* V2Ga2Al7 (C2/m): r2SCAN atomic volume 15.5 Å3/atom
* CmIBr2 (C2/m): r2SCAN+rVV10 atomic volume 39.2 Å3/atom